Within r2SCAN, Co5Si3 [Cmmm, #65] is found to have a computed band gap of 0.00 eV.